DFT results

AlPb2TaO6 [No. 25] was studied in RPBE, where its computed lowest direct bandgap equals 1.612 eV.

Within revTPSS, rutile VO2 [P42/mnm] is found to have a mean density of states in a window of roughly ±0.2 eV centred on EF of 0.486 states/eV per atom, a spin polarisation near the Fermi level of 99.88 % and a maximum atom-resolved spin moment of 1.072 μ_B.